First-principles data

TiNbAl6 [P4/mmm, No. 123] / DFT (r2SCAN) / resistivity from phonons at 300 K (in the basal plane): 16.75 μΩ cm / resistivity from phonons at 300 K (along c): 21.16 μΩ cm / electron-phonon coupling constant λ: 0.125 / electrons' mean free path at 300 K: 16.23 nm
YMgAl [P-62m] / DFT (r2SCAN) / resistivity from phonons at 300 K (in the basal plane): 66.78 μΩ cm / resistivity from phonons at 300 K (along c): 70.30 μΩ cm / electron-phonon coupling constant λ: 0.547 / electrons' mean free path at 300 K: 3.793 nm